Relaxed structures from a DFT study of these cases:
- Si on Ga's site with added H near the interface of Si3N4 on the polar faces of GaN
- Si on Ga's site near the interface of Si3N4 on the polar faces of GaN

They can include metastable forms and reference structures, such as a clean host or a free molecule. Learned potentials proposed many of the starting structures, and made any amorphous part.

A periodic cell (Ga74H21N146Si51, net moment 1 μB), relaxed in r2SCAN:
292
Lattice="11.4786 0 0 -0.4415 11.4701 0 -0.2932 -0.2245 23.9293" pbc="T T T"
H 7.244 10.302 0.019
N 10.162 1.23 0.438
N 0.035 6.63 0.537
N 9.183 4.404 0.682
N 1.687 0.432 0.837
N 6.992 1.965 0.795
N 3.839 2.713 0.839
N 0.762 3.566 0.835
N 6.133 4.979 0.765
N 2.168 8.856 0.83
N 10.54 9.635 0.781
N 4.304 11.088 0.779
N 3.059 5.775 0.862
N 8.304 7.355 0.925
N 5.264 8.076 0.894
N 7.417 10.403 1.008
Ga 8.737 2.498 1.253
Ga 10.136 7.839 1.347
Ga 9.233 10.972 1.316
Ga 6.53 0.274 1.45
Ga 0.403 1.677 1.359
Ga 5.693 3.17 1.412
Ga 10.949 4.874 1.419
Ga 4.752 6.26 1.419
Ga 1.785 7.028 1.363
Ga 0.842 10.182 1.386
Ga 3.373 0.9 1.456
Ga 2.583 4.086 1.467
Ga 7.847 5.559 1.461
Ga 3.917 9.337 1.494
Ga 6.998 8.614 1.558
N 0.356 1.741 3.337
N 8.796 2.506 3.271
N 10.966 4.831 3.34
N 1.694 7.09 3.35
N 10.106 7.846 3.31
N 9.219 10.938 3.296
N 6.533 0.197 3.403
N 3.474 0.948 3.406
N 5.654 3.261 3.372
N 2.569 4.003 3.411
N 7.874 5.548 3.381
N 4.815 6.316 3.39
N 3.909 9.363 3.414
N 0.816 10.123 3.361
N 7.001 8.613 3.463
Ga 1.681 0.451 3.988
Ga 10.09 1.237 3.991
Ga 7.013 1.997 3.963
Ga 3.9 2.734 4.03
Ga 0.801 3.509 4.001
Ga 9.21 4.268 3.988
Ga 6.103 5.029 4.025
Ga 3.023 5.807 3.987
Ga -0.05 6.6 4.012
Ga 8.349 7.334 4.013
Ga 2.121 8.861 4.023
Ga 10.53 9.648 3.971
Ga 7.457 10.427 4.009
Ga 5.23 8.084 4.061
Ga 4.343 11.158 4.057
N 7.007 1.988 5.937
N 9.215 4.277 5.948
N 10.53 9.648 5.935
N 1.687 0.458 5.964
N 10.092 1.223 5.959
N 3.902 2.743 5.983
N 0.806 3.512 5.962
N 6.117 5.034 5.972
N 3.019 5.807 5.957
N -0.064 6.579 5.962
N 8.339 7.342 5.958
N 5.229 8.097 6
N 2.129 8.873 5.978
N 7.454 10.411 5.966
N 4.342 11.16 6.003
Ga 6.559 0.209 6.599
Ga 3.444 0.966 6.624
Ga 0.378 1.731 6.626
Ga 8.763 2.49 6.589
Ga 5.673 3.243 6.596
Ga 2.576 4.023 6.602
Ga 10.98 4.792 6.599
Ga 7.885 5.556 6.574
Ga 4.782 6.3 6.601
Ga 1.707 7.085 6.601
Ga 10.102 7.874 6.577
Ga 7.007 8.623 6.583
Ga 3.895 9.372 6.613
Ga 0.808 10.153 6.62
Ga 9.217 10.911 6.609
N 8.761 2.494 8.55
N 7.883 5.577 8.528
N 10.106 7.897 8.527
N 7.007 8.62 8.543
N 6.547 0.195 8.566
N 3.441 0.967 8.587
N 0.387 1.731 8.607
N 5.666 3.241 8.554
N 2.576 4.019 8.565
N 10.992 4.805 8.57
N 4.782 6.291 8.554
N 1.702 7.09 8.56
N 3.894 9.357 8.558
N 0.812 10.148 8.605
N 9.219 10.902 8.581
Ga 9.203 4.294 9.131
Ga -0.072 6.618 9.142
Ga 8.354 7.362 9.124
Ga 5.235 8.082 9.139
Ga 10.09 1.22 9.202
Ga 6.992 1.98 9.191
Ga 3.895 2.751 9.22
Ga 0.833 3.515 9.244
Ga 6.124 5.022 9.158
Ga 3.008 5.799 9.198
Ga 2.136 8.865 9.224
Ga 7.444 10.403 9.189
Ga 4.318 11.144 9.177
Ga 1.702 0.444 9.291
Ga 10.541 9.652 9.261
N 9.197 4.335 11.062
N 6.152 5.007 11.114
N 2.981 5.811 11.149
N -0.17 6.744 11.117
N 8.492 7.424 11.093
N 5.273 8.041 11.08
N 4.275 11.096 11.119
N 10.072 1.208 11.151
N 6.994 1.964 11.164
N 3.894 2.762 11.183
N 0.819 3.55 11.246
N 2.159 8.834 11.186
N 7.431 10.397 11.161
N 1.702 0.414 11.293
N 10.517 9.567 11.343
Ga 6.475 0.16 11.717
Ga 8.778 2.545 11.704
Ga 10.947 4.875 11.658
Ga 7.885 5.616 11.723
Ga 4.788 6.256 11.707
Si 10.086 7.887 11.744
Ga 7.013 8.603 11.705
Ga 5.673 3.226 11.781
Ga 1.672 7.073 11.818
Ga 3.95 9.284 11.753
Ga 3.491 0.964 11.868
Ga 0.345 1.718 11.867
Ga 2.598 4.055 11.931
Ga 9.124 10.971 11.899
Ga 0.939 10.085 12.037
H 0.204 1.567 13.407
N 6.097 -0.023 13.546
H 3.838 1.144 13.466
N 9.995 7.764 13.483
N 8.948 2.941 13.556
N 10.796 5.188 13.59
N 8.083 5.764 13.641
N 5.004 6.097 13.602
N 6.98 8.263 13.58
N 1.408 7.122 13.737
N 4.064 8.673 13.749
N 2.945 4.271 13.803
N 5.573 3.139 13.862
N 9.015 -0.007 13.964
H -0.016 4.516 14.01
N 1.575 9.798 13.976
H 6.543 3.377 14.099
Si 9.148 4.556 14.09
Si 8.388 7.407 14.126
H 4.27 9.612 14.128
Si -0.201 6.813 14.245
Si 5.492 7.599 14.196
Si 4.553 4.641 14.356
H 0.442 2.653 14.452
Si 2.396 8.326 14.493
H 9.312 10.967 14.513
Si 5.55 1.314 14.552
Si 6.946 11.184 14.629
Si 8.819 1.71 14.725
N 0.547 3.392 15.155
N 7.228 1.379 15.272
Si 2.172 3.894 15.27
Si 0.901 10.589 15.262
N 1.517 0.798 15.504
N 10.675 10.628 15.681
N 3.365 2.725 15.847
N 9.202 4.319 15.755
N 8.497 7.886 15.814
N 4.64 0.435 15.905
N 10.089 1.826 15.917
N 5.708 7.636 15.905
N 6.581 10.167 15.923
N -0.395 6.798 15.986
N 4.706 4.823 16.085
Si 10.612 3.447 16.179
N 2.813 8.026 16.174
Si -0.107 0.793 16.281
Si 3.015 1.164 16.285
H 9.045 5.108 16.368
N 1.95 5.251 16.392
Si 7.049 8.589 16.43
Si 9.808 7.591 16.889
Si 4.388 7.913 16.905
N 1.299 10.021 16.902
Si 5.266 10.854 16.92
Si 4.536 3.33 16.979
H 6.412 2.043 17.051
Si 0.498 5.749 17.143
Si 3.446 5.384 17.201
Si -0.354 10.192 17.306
N 4.256 9.56 17.535
N 11.073 4.21 17.609
Si 2.519 9.154 17.609
N 5.691 2.345 17.713
H 6.812 6.034 17.827
N 2.587 1.344 17.929
N 10.305 8.91 17.937
N -0.141 0.309 18.003
N 9.395 6.432 18.069
N 4.07 6.684 18.1
N 7.103 8.756 18.143
N 6.855 0.11 18.168
N 3.492 3.991 18.193
H 2.05 0.601 18.35
N 0.603 6.747 18.573
H 8.741 2.133 18.66
Si 7.927 5.982 18.786
Si 2.669 2.723 18.938
Si 7.377 10.353 18.876
Si 5.915 1.266 19.148
N 9.649 2.199 19.114
Si 10.064 3.88 19.052
N 8.358 4.419 19.329
N 2.11 8.839 19.337
Si 10.366 0.679 19.421
Si 10.566 6.507 19.361
N 8.982 10.666 19.499
Si 10.11 9.289 19.645
Si 6.507 8.116 19.714
Si 4.28 6.266 19.825
N 4.978 -0.073 19.947
Si 1.604 7.258 19.938
N 1.294 3.019 19.962
N 3.813 2.292 20.119
N 10.931 4.975 20.068
N 5.428 4.892 20.162
N 7.501 6.85 20.239
N 2.564 5.85 20.263
N 9.897 7.761 20.309
N 4.899 7.914 20.267
N 6.642 9.745 20.31
N 6.403 2.467 20.362
Si 7.117 4.032 20.435
N 2.144 0.311 20.508
Si 1.125 4.645 20.612
N -0.026 9.881 20.594
Si 1.721 10.055 20.586
Si 3.778 0.732 20.796
Si 4.898 3.358 20.756
Si 4.783 9.729 20.802
N 10.991 0.928 21.132
Si 1.131 1.59 21.056
H -0.386 10.695 21.11
Si 8.696 7.361 21.468
H 0.165 8.225 21.515
N 0.704 7.359 21.552
N 3.141 9.869 21.674
Si 7.262 10.088 21.913
N 8.365 0.278 22.141
N 7.365 4.297 22.171
N 0.774 4.823 22.318
N 8.207 8.739 22.311
N 4.519 3.63 22.412
N 9.548 6.019 22.357
N 5.532 10.141 22.399
H 7.565 0.815 22.501
N 4.08 0.933 22.471
Si 9.805 1.252 22.503
N 1.677 2.296 22.535
N 10.123 3.029 22.515
H 5.496 6.112 22.56
Si -0.161 6.233 22.649
Si 8.97 4.39 22.837
Si 5.788 4.717 22.946
Si 3.43 2.4 23.048
Si 0.382 3.347 23.043
Si 4.054 10.821 22.961
H 1.935 8.632 23.737
H 10.179 9.396 23.689
H 7.955 7.281 23.843
H 5.007 7.904 23.803

A periodic cell (Ga74H21N146Si51, charge +1), relaxed in HSE06:
292
Lattice="11.4786 0 0 -0.4415 11.4701 0 -0.2932 -0.2245 23.9293" pbc="T T T"
H 7.246 10.3 0.025
N 10.16 1.232 0.447
N 0.03 6.63 0.538
N 9.184 4.406 0.685
N 6.994 1.966 0.827
N 3.84 2.714 0.84
N 0.763 3.567 0.835
N 6.132 4.981 0.765
N 2.166 8.858 0.843
N 10.537 9.637 0.797
N 4.306 11.086 0.776
N 1.685 0.433 0.869
N 3.056 5.776 0.895
N 8.305 7.357 0.933
N 5.265 8.078 0.908
N 7.417 10.402 1.013
Ga 8.741 2.501 1.254
Ga 9.23 10.973 1.321
Ga 0.402 1.683 1.362
Ga 5.69 3.175 1.413
Ga 10.951 4.875 1.414
Ga 4.754 6.261 1.423
Ga 1.779 7.03 1.368
Ga 10.135 7.84 1.352
Ga 0.84 10.183 1.398
Ga 6.53 0.269 1.452
Ga 3.378 0.901 1.454
Ga 2.582 4.081 1.469
Ga 7.846 5.561 1.459
Ga 3.917 9.338 1.499
Ga 6.999 8.615 1.566
N 0.352 1.743 3.345
N 8.797 2.507 3.28
N 10.965 4.832 3.341
N 10.104 7.845 3.32
N 9.216 10.939 3.306
N 6.532 0.194 3.41
N 3.475 0.948 3.41
N 5.652 3.262 3.378
N 2.566 4 3.417
N 7.874 5.548 3.385
N 4.815 6.316 3.398
N 1.689 7.09 3.359
N 3.908 9.363 3.422
N 0.813 10.122 3.374
N 7.001 8.612 3.472
Ga 1.681 0.452 3.984
Ga 10.089 1.237 3.995
Ga 7.011 1.996 3.956
Ga 3.899 2.733 4.03
Ga 0.798 3.51 4.001
Ga 9.21 4.269 3.987
Ga 6.102 5.029 4.026
Ga 3.021 5.806 3.981
Ga -0.053 6.599 4.015
Ga 8.348 7.332 4.016
Ga 2.12 8.86 4.027
Ga 10.527 9.648 3.975
Ga 7.454 10.426 4.012
Ga 5.228 8.083 4.063
Ga 4.342 11.157 4.059
N 7.005 1.986 5.937
N 10.524 9.647 5.941
N 1.683 0.456 5.967
N 10.089 1.221 5.966
N 3.899 2.741 5.986
N 0.802 3.512 5.965
N 9.212 4.276 5.95
N 6.115 5.032 5.975
N 3.016 5.806 5.957
N -0.069 6.579 5.969
N 8.337 7.341 5.964
N 5.227 8.095 6.004
N 2.126 8.871 5.984
N 7.451 10.41 5.972
N 4.339 11.158 6.007
Ga 6.556 0.208 6.597
Ga 3.442 0.964 6.622
Ga 0.376 1.731 6.622
Ga 8.759 2.49 6.586
Ga 5.67 3.241 6.592
Ga 2.574 4.022 6.597
Ga 10.977 4.791 6.598
Ga 7.881 5.554 6.573
Ga 4.779 6.297 6.598
Ga 1.705 7.082 6.599
Ga 10.099 7.874 6.581
Ga 7.004 8.621 6.583
Ga 3.892 9.37 6.612
Ga 0.804 10.15 6.616
Ga 9.213 10.909 6.61
N 8.758 2.492 8.548
N 7.88 5.575 8.528
N 10.102 7.898 8.534
N 7.003 8.617 8.546
N 6.544 0.192 8.566
N 3.437 0.962 8.585
N 0.383 1.729 8.604
N 5.664 3.237 8.55
N 2.573 4.017 8.562
N 10.988 4.803 8.57
N 4.779 6.286 8.553
N 1.698 7.085 8.559
N 3.89 9.353 8.557
N 0.803 10.141 8.603
N 9.214 10.898 8.585
Ga 9.2 4.293 9.128
Ga -0.075 6.615 9.14
Ga 8.35 7.359 9.123
Ga 5.23 8.076 9.136
Ga 10.085 1.219 9.196
Ga 6.988 1.978 9.187
Ga 3.892 2.747 9.215
Ga 0.831 3.514 9.238
Ga 6.12 5.017 9.156
Ga 3.005 5.795 9.196
Ga 2.133 8.861 9.217
Ga 7.437 10.4 9.188
Ga 4.314 11.14 9.175
Ga 1.696 0.438 9.279
Ga 10.535 9.652 9.261
N 10.065 1.204 11.145
N 9.196 4.332 11.057
N 6.148 4.998 11.113
N 2.977 5.809 11.146
N -0.177 6.745 11.114
N 8.487 7.422 11.091
N 5.267 8.035 11.076
N 4.273 11.088 11.114
N 6.99 1.963 11.157
N 3.887 2.755 11.174
N 0.815 3.549 11.238
N 2.152 8.83 11.178
N 7.421 10.393 11.163
N 1.685 0.4 11.266
N 10.503 9.572 11.354
Ga 6.464 0.163 11.719
Ga 8.773 2.544 11.699
Ga 10.942 4.873 11.658
Ga 7.883 5.61 11.724
Ga 4.785 6.248 11.71
Si 10.078 7.883 11.745
Ga 7.006 8.595 11.705
Ga 3.945 9.277 11.746
Ga 5.662 3.216 11.778
Ga 1.668 7.07 11.817
Ga 3.473 0.952 11.864
Ga 0.345 1.714 11.853
Ga 2.599 4.051 11.93
Ga 9.106 10.977 11.89
Ga 0.942 10.08 12.028
H 3.699 1.093 13.442
H 0.213 1.529 13.395
N 8.956 2.939 13.545
N 9.988 7.759 13.479
N 6.107 0.018 13.553
N 10.801 5.185 13.585
N 8.088 5.757 13.634
N 5.011 6.086 13.601
N 6.977 8.255 13.576
N 1.399 7.128 13.729
N 4.059 8.67 13.736
N 2.946 4.276 13.8
N 9.032 -0.017 13.938
N 5.575 3.124 13.873
H -0.015 4.516 14.013
N 1.558 9.798 13.958
H 6.543 3.38 14.093
Si 9.157 4.554 14.084
Si 8.383 7.399 14.126
H 4.267 9.601 14.125
Si -0.207 6.811 14.243
Si 5.489 7.592 14.193
Si 4.548 4.636 14.364
H 0.463 2.646 14.467
Si 2.389 8.33 14.486
H 9.326 10.967 14.503
Si 5.617 1.339 14.598
Si 6.961 11.184 14.622
Si 8.851 1.712 14.717
N 0.557 3.397 15.152
N 7.273 1.374 15.286
Si 2.179 3.907 15.274
Si 0.906 10.593 15.257
N 1.532 0.798 15.505
N 9.21 4.311 15.744
N 10.683 10.64 15.672
N 3.372 2.74 15.843
N 8.493 7.88 15.811
N 4.666 0.467 15.903
N 10.116 1.829 15.903
N 5.706 7.642 15.898
N 6.59 10.172 15.916
N -0.401 6.794 15.98
N 4.699 4.83 16.09
Si 10.623 3.451 16.174
N 2.815 8.034 16.163
Si -0.087 0.797 16.283
Si 3.029 1.179 16.281
H 9.044 5.093 16.364
N 1.946 5.258 16.393
Si 7.048 8.59 16.425
Si 9.806 7.587 16.887
Si 4.388 7.922 16.898
N 1.296 10.016 16.888
Si 5.277 10.864 16.919
Si 4.532 3.34 16.988
H 6.42 2.057 17.072
Si 0.489 5.753 17.143
Si 3.439 5.393 17.204
Si -0.355 10.192 17.297
N 4.252 9.571 17.513
N 11.072 4.218 17.605
Si 2.519 9.157 17.599
N 5.686 2.353 17.718
H 6.813 6.043 17.833
N 2.592 1.357 17.922
N 10.301 8.911 17.926
N -0.134 0.308 17.998
N 9.399 6.429 18.068
N 4.064 6.697 18.096
N 7.098 8.765 18.138
N 6.845 0.117 18.168
N 3.492 4.002 18.199
H 2.058 0.611 18.341
N 0.6 6.755 18.566
H 8.732 2.145 18.715
Si 7.932 5.987 18.789
Si 2.678 2.725 18.942
Si 7.373 10.36 18.871
Si 10.068 3.889 19.049
N 9.665 2.208 19.108
Si 5.899 1.276 19.153
N 8.363 4.426 19.336
N 2.114 8.843 19.326
Si 10.374 0.683 19.418
Si 10.568 6.514 19.361
N 8.982 10.673 19.487
Si 10.108 9.295 19.631
Si 6.508 8.121 19.709
Si 4.279 6.274 19.82
N 4.982 -0.073 19.949
Si 1.602 7.263 19.927
N 1.308 3.028 19.969
N 3.831 2.283 20.111
N 10.94 4.982 20.065
N 5.428 4.899 20.173
N 7.501 6.854 20.237
N 2.563 5.86 20.258
N 9.893 7.77 20.304
N 4.9 7.923 20.258
N 6.646 9.749 20.306
N 6.407 2.478 20.361
Si 7.115 4.047 20.437
N 2.144 0.317 20.5
Si 1.131 4.657 20.611
N -0.023 9.887 20.573
Si 1.723 10.061 20.57
Si 3.779 0.724 20.8
Si 4.903 3.359 20.758
Si 4.787 9.735 20.796
N 10.996 0.931 21.136
Si 1.136 1.598 21.054
H -0.38 10.698 21.092
N 0.693 7.358 21.536
Si 8.694 7.366 21.463
H 0.148 8.218 21.488
N 3.145 9.885 21.661
Si 7.267 10.086 21.909
N 8.376 0.272 22.148
N 7.365 4.302 22.174
N 0.775 4.827 22.318
N 8.203 8.735 22.314
N 4.521 3.626 22.414
N 9.547 6.022 22.355
N 5.536 10.142 22.393
H 7.57 0.817 22.472
N 4.077 0.933 22.474
Si 9.81 1.253 22.505
N 1.679 2.298 22.539
N 10.124 3.028 22.524
H 5.488 6.113 22.565
Si -0.167 6.231 22.638
Si 8.971 4.392 22.837
Si 5.787 4.717 22.942
Si 3.43 2.4 23.047
Si 0.382 3.349 23.041
Si 4.059 10.823 22.954
H 10.177 9.397 23.707
H 5.011 7.905 23.82
H 1.929 8.637 23.753
H 7.961 7.289 23.853

A periodic cell (Ga74H21N146Si51, charge -1), relaxed in HSE06:
292
Lattice="11.4786 0 0 -0.4415 11.4701 0 -0.2932 -0.2245 23.9293" pbc="T T T"
H 7.27 10.29 0.018
N 10.164 1.231 0.441
N 0.03 6.629 0.532
N 9.184 4.405 0.678
N 1.692 0.431 0.848
N 7 1.962 0.81
N 3.843 2.713 0.835
N 0.764 3.567 0.83
N 6.137 4.977 0.762
N 2.175 8.854 0.827
N 10.545 9.634 0.785
N 4.307 11.088 0.771
N 3.065 5.771 0.87
N 8.311 7.353 0.926
N 5.274 8.073 0.895
N 7.426 10.399 1.006
Ga 8.744 2.497 1.26
Ga 9.239 10.97 1.324
Ga 6.538 0.266 1.449
Ga 0.409 1.678 1.358
Ga 5.697 3.169 1.414
Ga 10.951 4.87 1.415
Ga 4.759 6.256 1.422
Ga 1.789 7.024 1.357
Ga 10.141 7.838 1.352
Ga 0.85 10.18 1.391
Ga 3.38 0.901 1.454
Ga 2.587 4.082 1.468
Ga 7.85 5.558 1.461
Ga 3.926 9.334 1.488
Ga 7.007 8.611 1.562
N 0.362 1.733 3.331
N 8.81 2.497 3.272
N 10.974 4.818 3.332
N 1.707 7.078 3.336
N 10.12 7.836 3.307
N 9.232 10.93 3.297
N 6.548 0.189 3.4
N 3.488 0.943 3.399
N 5.666 3.256 3.371
N 2.579 3.991 3.406
N 7.888 5.539 3.377
N 4.83 6.307 3.387
N 3.927 9.356 3.402
N 0.83 10.116 3.358
N 7.017 8.605 3.461
Ga 1.694 0.447 3.986
Ga 10.103 1.226 4.003
Ga 7.026 1.99 3.967
Ga 3.914 2.728 4.035
Ga 0.812 3.496 4.005
Ga 9.221 4.258 3.997
Ga 6.119 5.023 4.034
Ga 3.037 5.796 3.986
Ga -0.035 6.585 4.008
Ga 8.363 7.324 4.017
Ga 2.139 8.849 4.013
Ga 10.545 9.637 3.978
Ga 7.47 10.418 4.017
Ga 5.245 8.075 4.062
Ga 4.355 11.15 4.054
N 1.705 0.454 5.949
N 7.027 1.982 5.932
N 9.227 4.259 5.945
N 3.043 5.786 5.942
N -0.037 6.551 5.938
N 8.36 7.328 5.947
N 2.16 8.854 5.949
N 10.552 9.627 5.927
N 10.105 1.201 5.962
N 3.923 2.735 5.98
N 0.824 3.485 5.953
N 6.143 5.027 5.973
N 5.252 8.083 5.991
N 7.472 10.401 5.964
N 4.357 11.15 5.99
Ga 6.573 0.203 6.597
Ga 3.462 0.957 6.625
Ga 0.387 1.709 6.645
Ga 8.784 2.472 6.613
Ga 5.694 3.239 6.605
Ga 2.587 4.008 6.61
Ga 11 4.767 6.603
Ga 7.912 5.55 6.598
Ga 4.801 6.288 6.608
Ga 1.731 7.068 6.595
Ga 10.132 7.84 6.578
Ga 7.031 8.607 6.591
Ga 3.918 9.359 6.612
Ga 0.845 10.137 6.597
Ga 9.239 10.883 6.632
N 6.555 0.203 8.542
N 11.011 4.747 8.533
N 7.923 5.579 8.545
N 4.81 6.276 8.547
N 1.748 7.069 8.518
N 10.155 7.835 8.49
N 7.035 8.607 8.532
N 3.936 9.348 8.543
N 0.888 10.134 8.537
N 3.464 0.963 8.575
N 0.385 1.686 8.616
N 8.785 2.46 8.566
N 5.69 3.246 8.554
N 2.583 3.997 8.562
N 9.25 10.841 8.588
Ga 5.267 8.068 9.141
Ga 7.008 1.976 9.201
Ga 3.915 2.747 9.22
Ga 9.239 4.274 9.151
Ga 6.163 5.028 9.174
Ga 3.027 5.782 9.209
Ga -0.02 6.562 9.194
Ga 8.417 7.385 9.162
Ga 2.174 8.83 9.216
Ga 10.644 9.571 9.226
Ga 7.443 10.4 9.191
Ga 4.335 11.135 9.179
Ga 1.723 0.414 9.277
Ga 10.091 1.148 9.262
Ga 0.837 3.477 9.265
N 0.039 6.482 11.044
N 9.219 4.312 11.076
N 6.219 5.031 11.123
N 3.058 5.761 11.146
N 8.488 7.546 11.117
N 5.287 8.021 11.074
N 10.971 9.326 11.075
N 7.254 10.453 11.11
N 4.24 11.102 11.118
N 10.014 1.106 11.211
N 6.985 1.991 11.166
N 3.921 2.759 11.175
N 2.28 8.768 11.158
N 1.725 0.378 11.261
N 0.832 3.418 11.258
Ga 6.404 0.218 11.725
Ga 8.784 2.523 11.729
Ga 11.002 4.829 11.65
Ga 7.976 5.687 11.711
Ga 4.824 6.243 11.708
Ga 6.977 8.655 11.717
Ga 3.993 9.268 11.742
Ga 5.688 3.265 11.773
Ga 1.668 7.018 11.771
Ga 3.472 0.972 11.854
Ga 0.32 1.608 11.871
Ga 2.592 4.03 11.91
Ga 1.039 10.017 11.942
Si 9.767 8.563 11.977
Ga 8.929 10.854 12.075
H 0.21 1.468 13.424
H 3.757 1.171 13.462
N 9.981 7.843 13.548
N 6.051 0.065 13.572
N 8.897 2.969 13.582
N 10.782 5.198 13.594
N 8.095 5.808 13.639
N 4.997 6.1 13.614
N 6.948 8.283 13.603
N 1.4 7.138 13.721
N 2.919 4.274 13.8
N 4.057 8.682 13.753
N 5.536 3.167 13.865
H -0.033 4.55 14.037
N 1.562 9.816 13.956
N 8.914 0.096 14.071
H 6.502 3.401 14.111
Si 9.145 4.588 14.082
Si 8.37 7.442 14.143
H 4.261 9.616 14.136
Si -0.22 6.841 14.191
Si 5.472 7.605 14.202
Si 4.518 4.655 14.355
H 0.418 2.656 14.458
Si 2.373 8.34 14.468
Si 5.497 1.381 14.581
H 9.224 11.043 14.555
Si 6.868 11.265 14.685
Si 8.748 1.774 14.785
N 0.528 3.387 15.165
Si 0.873 10.604 15.236
N 7.143 1.453 15.346
Si 2.15 3.908 15.265
N 1.488 0.81 15.518
N 10.649 10.654 15.673
N 9.182 4.341 15.752
N 8.456 7.904 15.839
N 4.595 0.459 15.926
N 3.342 2.738 15.852
N 5.679 7.649 15.918
N 6.52 10.194 15.939
N 10.053 1.857 15.955
N -0.421 6.812 15.968
N 4.666 4.834 16.093
Si 10.59 3.471 16.177
N 2.79 8.043 16.168
Si -0.137 0.814 16.274
Si 2.98 1.179 16.297
H 9.036 5.131 16.363
N 1.918 5.259 16.393
Si 7.01 8.614 16.426
Si 9.79 7.604 16.876
Si 4.357 7.932 16.904
N 1.269 10.033 16.884
Si 5.217 10.874 16.933
H 6.355 2.044 17.047
Si 4.5 3.345 16.988
Si 0.461 5.775 17.123
Si 3.41 5.4 17.199
Si -0.378 10.209 17.289
N 4.216 9.574 17.543
N 11.047 4.238 17.608
Si 2.485 9.163 17.588
N 5.648 2.355 17.724
H 6.79 6.061 17.835
N 2.545 1.369 17.939
N 10.287 8.926 17.93
N -0.164 0.319 18.002
N 9.38 6.45 18.069
N 4.034 6.701 18.101
N 7.072 8.78 18.145
N 6.82 0.128 18.178
N 3.464 4.013 18.206
H 1.973 0.642 18.339
N 0.582 6.763 18.565
H 8.743 2.154 18.657
Si 7.915 6.004 18.783
Si 2.647 2.74 18.946
Si 7.349 10.372 18.872
Si 10.05 3.904 19.045
Si 5.886 1.287 19.148
N 9.64 2.221 19.128
N 8.341 4.44 19.329
N 2.085 8.852 19.328
Si 10.352 0.693 19.418
Si 10.55 6.527 19.354
N 8.959 10.683 19.496
Si 10.091 9.308 19.628
Si 6.487 8.132 19.706
Si 4.255 6.283 19.815
Si 1.58 7.272 19.922
N 4.961 -0.056 19.951
N 1.274 3.039 19.971
N 3.79 2.305 20.13
N 10.914 4.997 20.069
N 5.408 4.912 20.174
N 7.484 6.867 20.237
N 2.54 5.868 20.264
N 9.879 7.782 20.305
N 4.881 7.93 20.261
N 6.623 9.759 20.309
N 6.381 2.492 20.357
Si 7.096 4.057 20.43
N 2.124 0.324 20.509
Si 1.106 4.668 20.608
N -0.043 9.896 20.583
Si 1.703 10.067 20.57
Si 3.757 0.739 20.799
Si 4.881 3.372 20.755
Si 4.768 9.747 20.792
N 10.979 0.938 21.138
Si 1.118 1.607 21.055
H -0.4 10.708 21.099
N 0.677 7.367 21.539
Si 8.678 7.377 21.459
H 0.13 8.225 21.49
N 3.128 9.891 21.661
Si 7.249 10.096 21.906
N 8.36 0.281 22.155
N 7.358 4.305 22.167
N 0.758 4.834 22.316
N 8.185 8.745 22.311
N 4.514 3.634 22.415
N 9.532 6.031 22.356
N 5.52 10.15 22.391
H 7.564 0.817 22.514
N 4.065 0.939 22.473
Si 9.8 1.257 22.507
N 1.671 2.307 22.536
N 10.117 3.034 22.522
H 5.486 6.114 22.566
Si -0.181 6.238 22.638
Si 8.964 4.397 22.834
Si 5.784 4.717 22.943
Si 3.423 2.406 23.045
Si 0.374 3.356 23.041
Si 4.046 10.829 22.951
H 1.937 8.634 23.736
H 10.183 9.397 23.696
H 7.968 7.279 23.846
H 5.022 7.896 23.806
